Simulation summary

Zn3Be3S4Te2 (space group P3m1, trigonal) ((0001)-plane biaxial strain: -1.5%) was studied in DFT (LDA), where its calculated band gap E_g equals 1.27 eV.